Computed values

Within LC-ωPBE-D3(BJ)/SMD//B3LYP-D4, the aqueous cleavage of the Si-O bond of Si(OH)2-O in the ring Si(OH)2O(Si(OH)2O)2 (a cluster model of strained SiO2) by HF with H3O⁺ (3 further explicit waters, etchant at 1 mol/L, its parts already together, associative path) (remark: this method missed its lab check; in ωB97M-V/SMD it lies below a neighboring minimum, so is no barrier from that side) is found to have a Gibbs energy of the second transition state relative to the separated reactants (H transfer, 25 °C) of 37.8 kJ/mol.

Within ωB97M-V/SMD//B3LYP-D4, the aqueous cleavage of the Ga-P bond of Ga(OH)2(H2O)-PH2 (a cluster model of GaP) by OH⁻ (4 further explicit waters, etchant at 1 mol/L, hydrolysis) (remark: this method missed its lab check; in ωB97M-V/SMD it lies below a neighboring minimum, so is no barrier from that side; includes the metal's uptake of water; the metal may hold too few waters) is found to have a Gibbs energy of the second transition state relative to the separated reactants (H transfer, 25 °C) of 17.1 kJ/mol.

the aqueous oxidation of the Ge-Si bond of Ge(GeH3)2(OH)-SiH3 (a cluster model of SiGe) by HO2⁻ (3 further explicit waters, etchant at 1 mol/L, multistep oxidation) was studied in ωB97M-V/C-PCM//B3LYP-D4 (remark: this method missed its lab check; no saddle was found, so a constrained structure stands in for it), where its Gibbs energy of the second transition state relative to the separated reactants (Ge-Si breaks, 25 °C) equals -6.4 kJ/mol.

the aqueous cleavage of the Si-Si bond of SiH3-SiH3 (a cluster model of silicon) by water (3 further explicit waters, in pure water, direct path with no adduct) was studied in ωB97M-V/SMD//B3LYP-D4 (remark: this method missed its lab check; in ωB97M-V/SMD it lies below a neighboring minimum, so is no barrier from that side), where its Gibbs energy of the second transition state relative to the separated reactants (2 H transfers, 25 °C) equals 106.4 kJ/mol.

the aqueous cleavage of the Si-O bond of SiF2-O in the ring SiF2O(SiH2O) (a cluster model of strained SiO2) by water (associative reaction in pure water with 3 more waters included explicitly) was studied in ωB97M-V/C-PCM//B3LYP-D4 (remark: this method missed its lab check; in ωB97M-V/SMD it lies below a neighboring minimum, so is no barrier from that side), where its Gibbs energy of the second transition state relative to the separated reactants (H transfer, 25 °C) equals -28.4 kJ/mol and its Gibbs energy of the third transition state relative to the separated reactants (Si-O breaks and H transfer, 25 °C) equals -36.2 kJ/mol.

the GeF3-H + H2O2 reaction (Ge–H oxidation, aqueous) (extra explicit H2O: 3, etchant: 1 mol/L, reaction type: multistep oxidation) was studied in LC-ωPBE-D3(BJ)/SMD//B3LYP-D4 (remark: this method missed its lab check; in ωB97M-V/SMD it lies below a neighboring minimum, so is no barrier from that side), where its Gibbs energy of the second transition state relative to the separated reactants (H transfer, 25 °C) equals 38.7 kJ/mol.

the aqueous cleavage of the Mo-O bond of MoO2(OH)-OMoO2OH (a cluster model of MoO3) by H2SO4 (3 further explicit waters, etchant at 1 mol/L, its parts already together, a path on which the metal first binds the new group) was studied in ωB97M-V/SMD//B3LYP-D4 (remark: this method missed its lab check; no saddle was found, so a constrained structure stands in for it; in ωB97M-V/SMD it lies below a neighboring minimum, so is no barrier from that side; includes the metal's uptake of water; the metal may hold too few waters; forms with a further bridge, which can be much lower, were left out), where its Gibbs energy of the second transition state relative to the separated reactants (Mo-O breaks, 25 °C) equals 37.5 kJ/mol.

Within PBE0-D3(BJ)/SMD//B3LYP-D4, the aqueous-phase reaction of HF, aided by H3O⁺, with the silicon nitride model compound Si(NHSiH3)F2-NHSiH3 to break the Si–N bond (explicit solvation by 3 extra waters, 1 molar etchant in preassociated form, associative channel) (remark: this method missed its lab check; in ωB97M-V/SMD it lies below a neighboring minimum, so is no barrier from that side) is found to have a Gibbs energy of the second transition state relative to the separated reactants (H transfer, 25 °C) of 30.7 kJ/mol and a Gibbs energy of the fourth transition state relative to the separated reactants (Si-O forms, 25 °C) of -2.4 kJ/mol.

Within LC-ωPBE-D3(BJ)/SMD//B3LYP-D4, F⁻-induced Si–H bond scission in the SiGe model cluster Si(GeH3)(SiH3)(OH)–H in water (3 additional explicit water molecules, 1 M etchant, associative mechanism) (remark: this method missed its lab check; no saddle was found, so a constrained structure stands in for it) is found to have a Gibbs energy of the second transition state relative to the separated reactants (Si-H breaks, 25 °C) of 95.0 kJ/mol.

Within PBE0-D3(BJ)/SMD//B3LYP-D4, hydrolysis of the Ge–O bond of Ge(OH)3-OSiH3 (a cluster model of SiGe oxide) in aqueous solution (associative reaction in pure water with 3 more waters included explicitly) (remark: this method missed its lab check; in ωB97M-V/SMD it lies below a neighboring minimum, so is no barrier from that side) is found to have a Gibbs energy of the second transition state relative to the separated reactants (2 H transfers, 25 °C) of 42.0 kJ/mol, a Gibbs energy of the third transition state relative to the separated reactants (H transfer, 25 °C) of 43.5 kJ/mol and a Gibbs energy of the fourth transition state relative to the separated reactants (Ge-O breaks, 25 °C) of 44.4 kJ/mol.

Nb–O bond cleavage in NbO(OH)2-ONbO(OH)2 (a cluster model of Nb2O5) by H3PO4 in aqueous solution (1 M etchant, 3 more waters treated explicitly, bond from the metal to the incoming group forms first) was studied in PBE0-D3(BJ)/SMD//B3LYP-D4 (remark: this method missed its lab check; in ωB97M-V/SMD it lies below a neighboring minimum, so is no barrier from that side; includes the metal's uptake of water; the metal may hold too few waters; forms with a further bridge, which can be much lower, were left out), where its Gibbs energy of the second transition state relative to the separated reactants (H transfer, 25 °C) equals -7.6 kJ/mol and its Gibbs energy of the fourth transition state relative to the separated reactants (Nb-O breaks, 25 °C) equals -5.3 kJ/mol.

Ge–Ge bond cleavage by water in the Ge cluster model Ge(GeH3)3-GeH3 in the aqueous phase (in neat water with 3 additional explicit waters, direct route without adduct formation) was studied in LC-ωPBE-D3(BJ)/SMD//B3LYP-D4 (remark: this method missed its lab check; in ωB97M-V/SMD it lies below a neighboring minimum, so is no barrier from that side), where its Gibbs energy of the second transition state relative to the separated reactants (H transfer, 25 °C) equals 176.0 kJ/mol and its Gibbs energy of the third transition state relative to the separated reactants (H transfer, 25 °C) equals 167.3 kJ/mol.

Within PBE0-D3(BJ)/SMD//B3LYP-D4, the aqueous hydrolysis of the Si-N bond of Si(NHSiH3)(OSiH3)(OH)-NHSiH3 (SiON cluster model) assisted by H3PO4 (3 additional explicit water molecules, 1 M etchant, associative mechanism) (remark: this method missed its lab check; in ωB97M-V/SMD it lies below a neighboring minimum, so is no barrier from that side) is found to have a Gibbs energy of the second transition state relative to the separated reactants (H transfer, 25 °C) of 30.9 kJ/mol.

the aqueous cleavage of the Ge-Sn bond of Ge(OH)3-SnH3 (a cluster model of GeSn) by HF (3 further explicit waters, etchant at 1 mol/L, associative path) was studied in ωB97M-V/SMD//B3LYP-D4 (remark: this method missed its lab check; the vibrations don't confirm a saddle), where its Gibbs energy of the second transition state relative to the separated reactants (Ge-Sn breaks, 25 °C) equals 131.0 kJ/mol.

Within ωB97M-V/SMD//B3LYP-D4, the aqueous oxidation of the Si-H bond of Si(OSiH3)3-H (a cluster model of silicon's native oxide) by H2O2 with F⁻ (3 extra waters included explicitly, relative to the preassociated etchant at 1 M, multistep oxidation path) (remark: this method missed its lab check; probably too high, as this functional overestimates saddles with a long O-O bond) is found to have a Gibbs energy of the second transition state relative to the separated reactants (H-O forms, Si-H breaks, O-O breaks and 2 H transfers, 25 °C) of 114.0 kJ/mol.

Within r2SCAN-D4/SMD//B3LYP-D4, Si–F bond cleavage in Si(OH)F2-F by H2O in aqueous solution (associative reaction in pure water with 3 more waters included explicitly) (remark: this method missed its lab check; in ωB97M-V/SMD it lies below a neighboring minimum, so is no barrier from that side) is found to have a Gibbs energy of the second transition state relative to the separated reactants (H transfer, 25 °C) of -2.9 kJ/mol.